Computed values

monoclinic GaAlS₃ [Cc] by LDA+SOC => direction-averaged hole mass mh (harmonic mean) 1.376 m_e
monoclinic GaAl₃N₂P₂ [Pm] by DFT-LDA => direction-averaged hole mass mh (harmonic mean) 0.414 m_e